According to r2SCAN, As(i) in zinc-blende ZnSe has a nearest-neighbour distance dNN of As (neighbour: Se), charge +2 of 2.41 Å, a nearest-neighbour distance dNN of As (neighbour: Zn), charge +1 of 2.29 Å, a nearest-neighbour distance dNN of As (neighbour: Zn), charge 0 of 2.31 Å and a nearest-neighbour distance dNN of As (neighbour: Zn), charge -1 of 2.29 Å.

At the r2SCAN+rVV10 level, As(Ge) in cristobalite-like germanium(IV) selenide in I-42d, No. 122 shows a nearest-neighbour distance dNN of As (neighbour: Se), charge 0 of 2.42 Å, an off-center displacement of As (charge state 0) of 0.20 Å, a nearest-neighbour distance dNN of As (neighbour: Se), charge -1 of 2.45 Å and an off-center displacement of As (charge state -1) of 0.46 Å.